Simulation summary

calcium ferrite-type MgAl2O4 in Pnma, Si on Al's site, site 4c at 0.09 0.25 0.9, in the growth that favours it most by r2SCAN with HSE06 band edges -> formation energy with Fermi level in mid gap 0.39 eV
tetragonal Co5Al4Si in P4/mmm, No. 123 by r2SCAN+SOC -> magnetic anisotropy constant -0.022 MJ/m³, magnetic anisotropy energy -0.0039 meV per magnetic atom
tetragonal Tl2VCl6 in I4/mmm, No. 139 by r2SCAN+U+rVV10 -> effective density of valence states at 300 K 1.9e+20 per cm³, distance to the next valence band of its spin 0.00 eV, distance to the valence top of the other spin 0.29 eV
orthorhombic FeAsSe in Pmn21, No. 31 by r2SCAN+SOC -> orbital moments (spins along c, Fe) 0.030 μB, orbital moments (spins along a, Fe) 0.027 μB
monoclinic CoNi2 in C2/m, No. 12 by r2SCAN+SOC -> orbital moments (spins along [1 0 −0.20], Co) 0.085 μB, orbital moments (spins along [0.48 0 1], Co) 0.084 μB
orthorhombic Ba2P in Pnnm, No. 58 by r2SCAN+rVV10 -> magnetic moment 0.00 μB/atom
orthorhombic Na2HgGaF8 in Cmmm, No. 65 by r2SCAN shifted to the HSE06 gap -> direct absorption at 589 nm 0.017 per μm
orthorhombic Ba2PdF6 in Cmce, No. 64 by r2SCAN+SOC (remark: The holes are so heavy that they may hop rather than move in bands, which the calculation assumes) -> undoped Seebeck coefficient with scattering by density of states (900 K) -251 μV/K
trigonal Hf6ON2 in P-31m, No. 162 by r²SCAN -> lowest plasmon 17.30 eV, width of hyperbolic range 0.00 eV
cubic Nb6PtSb in Pm-3, No. 200 by r²SCAN -> universal anisotropy index 0.47
tetragonal Sr3Co2O4Cl2 in I4/mmm, No. 139 by r2SCAN+U -> rms displacement along one axis at 0 K (Sr) 0.040 Å, rms displacement along one axis at 0 K (Co) 0.041 Å, rms displacement along one axis at 0 K (O) 0.060 Å, rms displacement along one axis at 0 K (Cl) 0.057 Å
Rb2AuInBr6 in P1, 197Au Mössbauer spectrum by r2SCAN+rVV10 -> quadrupole splitting (Au) -3.89 mm/s, field gradient Vzz (Au) -36.4 ×10²¹ V/m², field gradient's asymmetry (Au) 0.23
rhombohedral GST-124 in R3m, No. 160, Sb interstitial by HSE06 -> transition level above valence band (+3/+1) 0.28 eV, transition level below conduction band (+3/+1) 0.12 eV
tetragonal LaPt2Ag2 in I4/mmm, No. 139 by r²SCAN -> field gradient Vzz (Pt) -29.0 ×10²¹ V/m², field gradient's asymmetry (Pt) 0.00
tetragonal Mg4CdS5 in I-4m2, No. 119 by r²SCAN -> rms displacement at 298 K (Mg, c) 0.118 Å, rms displacement at 298 K (Mg, perpendicular to c) 0.112 Å, rms displacement at 298 K (Cd, c) 0.128 Å, rms displacement at 298 K (Cd, perpendicular to c) 0.125 Å, rms displacement at 298 K (S, c) 0.112 Å, rms displacement at 298 K (S, perpendicular to c) 0.107 Å
Cs9GaO4 in I4/mcm by HSE06 -> calculated band gap 0.06 eV
TeO2/BiOI bilayer by r2SCAN+rVV10 with HSE06 band edges (remark: this method failed a lab check: barrier for holes) -> hole barrier from the lower sheet into the upper -0.171 eV
amorphous HfSiO4, interstitial Ag, mean across sites by HSE06 (remark: this method missed its lab check; a learned potential made the glass) -> vertical level above valence band (charge 0 to +1) 2.99 eV, vertical level below conduction band (charge 0 to +1) 2.94 eV, vertical level above valence band (charge 0 to -1) 5.59 eV, vertical level below conduction band (charge 0 to -1) 0.36 eV, vertical level above valence band (charge -1 to 0) 2.58 eV, vertical level below conduction band (charge -1 to 0) 3.37 eV
monoclinic Sr2AuP in P21/m, No. 11 by HSE06+SOC -> undoped Seebeck coefficient (best conducting, 600 K) -748 μV/K, undoped Seebeck coefficient (best conducting, 900 K) -538 μV/K, undoped Seebeck coefficient (second, 600 K) 40 μV/K, undoped Seebeck coefficient (second, 900 K) 102 μV/K, undoped Seebeck coefficient (third, 600 K) 322 μV/K, undoped Seebeck coefficient (third, 900 K) 102 μV/K
monoclinic BiRuO4 in Pc, No. 7 by r²SCAN -> Neel temperature 240 K, slowest magnon speed 8.4 km/s
amorphous Sb18Si11S71 by HSE06 (remark: a learned potential made the glass; the network and its density may be an artifact of the potential) -> calculated gap without tail states 2.931 eV
orthorhombic CaTiO3 in Pnma, interstitial Ca, in the growth that favours it most by r2SCAN with HSE06 band edges (remark: By its imaginary polar vibration the perfect crystal would distort at 0 K, and these numbers are for the undistorted form) -> formation energy with Fermi level in mid gap 0.47 eV
tetragonal Mg3Rh4Al in P4/mmm, No. 123 by r²SCAN -> width of hyperbolic range 0.00 eV
orthorhombic SrYO(BO3) in Pnma, No. 62, holes by r2SCAN+SOC -> highest power factor over relaxation time (900 K) 19 ×10¹⁰ W/(m K² s)